First-principles data

r²SCAN predicts that neutral aluminum on the indium site (site 3 of 4) in indium aluminum arsenide In5Al3As8 (P222, orthorhombic) (32-atom cell, from the pure elements) has an E_form of -0.49 eV.
r²SCAN predicts that a neutral Zn vacancy in TiNbPdZn (P4mm) (32-atom cell, from the pure elements) has an E_form of 1.91 eV.
r2SCAN+SOC predicts that a neutral zirconium-site vacancy in Hf4ZrC2N3 (I4mm, tetragonal) (50-atom cell, from the pure elements) (remark: doubtful: it includes the strain energy of another functional's geometry) has an E_form of 6.23 eV.
HSE predicts that a neutral sodium-site vacancy in NaNiSO4F (C2/c, monoclinic) (32-atom cell, from the pure elements) (remark: not the ground state; doubtful: it includes the strain energy of another functional's geometry) has an E_form of 5.70 eV.
HSE predicts that a neutral gallium-site vacancy (site 3 of 4) in Ga6N5P (R3, rhombohedral) (24-atom cell, from the pure elements) (remark: doubtful: it includes the strain energy of another functional's geometry) has an E_form of 4.65 eV.
r²SCAN gives a neutral selenium-site vacancy in magnesium aluminum selenide MgAl2Se4 (I-4, tetragonal) (56-atom cell, from the pure elements) an E_form of 3.72 eV.
r²SCAN predicts that a neutral Ga vacancy in Mg2In3GaO8 (R-3m) (56-atom cell, from the pure elements) has an E_form of 9.43 eV.
r²SCAN predicts that a neutral zirconium-site vacancy in zirconium titanium niobium nitride Zr3TiNb3N8 (R-3m, rhombohedral) (30-atom cell, from the pure elements) has an E_form of 3.49 eV.
PET-OMAD-S+D3(BJ) (machine-learned potential) predicts that neutral copper at an interstitial site in magnesium cadmium zinc selenide Mg4CdZnSe6 (P2/m, monoclinic) (48-atom cell, from the pure elements) has an E_form of 0.60 eV.
HSE gives a neutral Te-on-Se antisite (site 2 of 3) in CdHg4Se3Te2 (Cm) (30-atom cell, from the pure elements) (remark: doubtful: it includes the strain energy of another functional's geometry) an E_form of 0.08 eV.
GGA-PBEsol predicts that a neutral Ta-on-Mo antisite (next to 4 Mo and 4 Nb) in TaNbMo2 (Pmmm) (32-atom cell, from the pure elements) has an E_form of 0.00 eV.
r2SCAN+SOC predicts that a neutral tellurium-site vacancy (4-fold site) in scandium telluride Sc3Te4 (Pbam, orthorhombic) (28-atom cell, Sc-rich) (remark: doubtful: it includes the strain energy of another functional's geometry) has an E_form of 1.40 eV.
HSE predicts that a neutral calcium-site vacancy in langasite-type Ca3Al3Si2TaO14 (46-atom cell, from the pure elements) (remark: doubtful: it includes the strain energy of another functional's geometry) has an E_form of 11.41 eV.
HSE gives neutral nitrogen at an interstitial site in Hf3Co2Zn3 intermetallic (P31m, trigonal) (24-atom cell, from the pure elements) (remark: doubtful: it includes the strain energy of another functional's geometry) an E_form of -0.45 eV.
r2SCAN+D3(BJ)-ATM predicts that a neutral iridium-site vacancy in IrRh3 intermetallic (Pmmm, orthorhombic) (32-atom cell, Ir-rich) has an E_form of 1.88 eV.
vdW-DF predicts that neutral antimony on the arsenic site (site 1 of 2) in In3PAsSb (Pmm2, orthorhombic) (24-atom cell, from the pure elements) (remark: doubtful: it includes the strain energy of another functional's geometry) has an E_form of 0.73 eV.
vdW-DF-cx predicts that a neutral Sb vacancy (site 4 of 4) in Al8PAs3Sb4 (Pm) (32-atom cell, from the pure elements) (remark: doubtful: it includes the strain energy of another functional's geometry) has an E_form of 2.78 eV.
MACE-MPA-0+D3(BJ) (machine-learned potential) gives a neutral iodine-site vacancy (site 1 of 3) in scandium iodide Sc2I3 (C2/m, monoclinic) (30-atom cell, Sc-rich) an E_form of 1.17 eV.
r²SCAN gives neutral gallium on the phosphorus site (site 7 of 7) in indium gallium phosphide In3Ga4P7 (R3m, rhombohedral) (42-atom cell, from the pure elements) (remark: doubtful) an E_form of 2.46 eV.
HSE gives a neutral S-on-Se antisite (next to 1 Hg and 3 Zn) in HgZn2SSe2 (P3m1) (24-atom cell, from the pure elements) an E_form of -0.02 eV.
GGA-PBEsol predicts that a neutral C interstitial in Cu6ZnAl (P-6m2) (24-atom cell, from the pure elements) has an E_form of 2.68 eV.
HSE gives neutral iodine on the arsenic site in Cd4AsSe2I (I-42m, tetragonal) (32-atom cell, from the pure elements) (remark: doubtful: it includes the strain energy of another functional's geometry) an E_form of 1.95 eV.
r²SCAN gives neutral nickel on the tellurium site in CuNi2TeO6 (R3, rhombohedral) (40-atom cell, from the pure elements) (remark: doubtful) an E_form of 1.68 eV.
PET-OMat-S (machine-learned potential) gives a neutral iron-site vacancy (next to 4 Fe and 4 Ti) in TiFe2Ir intermetallic (F-43m, cubic) (32-atom cell, from the pure elements) an E_form of 1.34 eV.
GGA-PBEsol gives a neutral Fe vacancy in FeIn2S4 (I-42m) (35-atom cell, from the pure elements) an E_form of 1.20 eV.
GGA-PBEsol gives a neutral phosphorus-site vacancy (site 3 of 4) in In8P4As3Sb (P3m1, trigonal) (48-atom cell, from the pure elements) an E_form of 2.21 eV.
MACE-MPA-0 (machine-learned potential) gives neutral tellurium on the selenium site in SnGeSeTe (R3m, rhombohedral) (28-atom cell, from the pure elements) an E_form of 0.33 eV.
r2SCAN+D3(BJ) gives a neutral selenium-site vacancy (site 3 of 3) in In4Ga2Te3Se3 (P3m1, trigonal) (36-atom cell, from the pure elements) an E_form of 2.88 eV.
r2SCAN+D3(BJ) gives a neutral cesium-site vacancy in cesium sodium tungsten fluoride Cs2NaWF6 (Fm-3m, cubic) (30-atom cell, from the pure elements) an E_form of 1.50 eV.
HSE gives neutral potassium on the calcium site in potassium calcium tin oxide K2CaSnO4 (P2/m, monoclinic) (32-atom cell, from the pure elements) (remark: doubtful: it includes the strain energy of another functional's geometry) an E_form of 6.50 eV.
r²SCAN gives a neutral selenium-site vacancy (3-fold site) in indium selenide In2Se5 (I4/m, tetragonal) (28-atom cell, In-rich) an E_form of 0.51 eV.
GGA-PBEsol gives a neutral lanthanum-site vacancy in lanthanum iridium rhodium germanide La2Ir4RhGe3 (P-4m2, tetragonal) (30-atom cell, from the pure elements) an E_form of 4.91 eV.